Computed values

Q: What does one-shot HSE06 on r²SCAN+rVV10 orbitals and geometries give for a free-standing fluorite-type CeO$_{2}$ (Fm-3m) nanosheet with (110) faces and 7 cation layers (clean surface) (remark: this method missed its lab check; the k-mesh can miss a band edge)?
A: The ionisation energy (from the bulk band edge, mean of both faces) is 6.03 eV.

Q: What does r²SCAN ΔSCF on r²SCAN+rVV10 geometries give for an N atom (in C6H18HfN3; bonded to 2 C and Hf; N-C 1.45 Å, N-Hf 2.04 Å) of the adsorbed product of the step Hf(NMe2)4 → Hf(NMe2)3* + NMe2* on pristine (110) facet of rutile-type TiO$_{2}$ (adsorbed at a surface density of 0.87 × 10¹⁴ per cm²) (remark: not checked against measurements; the product may have lower forms)?
A: The core-level N 1s binding-energy shift (relative to N bonded to 2 C and Hf in gaseous Hf(NMe2)4) is 0.43 eV, the initial-state part of the N 1s shift (relative to N bonded to 2 C and Hf in gaseous Hf(NMe2)4) is 1.62 eV and the final-state (screening) part of the N 1s shift (relative to N bonded to 2 C and Hf in gaseous Hf(NMe2)4) is -1.19 eV.